First-principles data

1. monoclinic In15V [C2], two solute atoms far from each other: N12 density of states within about 0.4 eV of the Fermi level 0.587 states/eV per atom, spin polarisation near the Fermi level 10.43 %, net spin moment of the cell 4.888 μB, largest spin moment on one atom 2.157 μB
2. triclinic Fe3Nb3O11S [P1], two solute atoms far from each other: MACE-MPA-0 (machine-learned potential) (remark: not the ground state; doubtful) interaction energy of the pair (negative for attraction) 0.077 eV
3. monoclinic Al2GaIn6N10Sc [C2]: HSE06 volume 14 Å³ per atom
4. V2Ti2O7 [C2/m], (010) surface, 4.3 Å film: PET-OMat-S (machine-learned potential) surface energy 1.1 J/m²